| Formula | Space group | Theory | Compression modulus [GPa] |
|---|---|---|---|
| Cd2Si2Bi3Sb | C2 | SevenNet-l3i5 (machine-learned potential) | 34 |
| intermetallic AgCuGa | Cc | DFT (PBEsol) | 120 |
| intermetallic Y2RuNiZn | Imm2 | MACE-MPA-0 (machine-learned potential) | 85 |
| BaAsSi | P-6m2 | PET-OMat-S (machine-learned potential) | 42 |
| AlRuBiLaO6 | R3 | DFT (PBEsol) | 184 |
| Zn5CdS4Se2 | P3m1 | DFT (PBEsol) | 70 |
| Nb10MnRe | I4/mmm | DFT (PBEsol) | 203 |
| HgZn2CdTe4 | Pm | DFT (PBEsol) | 45 |
| BaMg2Ag2 | I4/mmm | DFT (PBEsol) | 41 |
| GaAlSb2 (gallium aluminum antimonide) | I-42d | PET-OMAD-S (machine-learned potential) | 48 |
| SnSi3CGe3 | R3m | MACE-MPA-0 (machine-learned potential) | 79 |
| Hf2ZrTi3N6 | C2/m | PET-OMat-S (machine-learned potential) | 250 |
| intermetallic Y5Co4Cu | P4/mmm | DFT (PBEsol) | 91 |
| HfTaNbIr | F-43m | HSE06 hybrid DFT | 217 |
| Na3Ag2AuF6 | C2/m | AM05 | 39 |
| Be2Si2PBi3 | C2 | DFT (PBEsol) | 60 |
| intermetallic Hf3In3Al2 | P-62m | HSE06 hybrid DFT | 99 |
| intermetallic SrCu2 | P6/mmm | DFT-LDA | 61 |
| NaBaAs (sodium barium arsenide) | P-6m2 | DFT-LDA | 34 |
| BaMgZnSe3 (barium magnesium zinc selenide) | Cmcm | PET-OMat-S (machine-learned potential) | 37 |
| Mo2WB2 (molybdenum tungsten boride) | P4/mbm | PET-MAD-S 1.6 (machine-learned potential) | 250 |
| intermetallic Ni2CuAl | P4/mmm | DFT (PBEsol) | 189 |
| intermetallic YTiPt4Al2 | P-6m2 | DFT (PBEsol) | 163 |
| ErAl2 (erbium dialuminide) | P6/mmm | r2SCAN meta-GGA | 76 |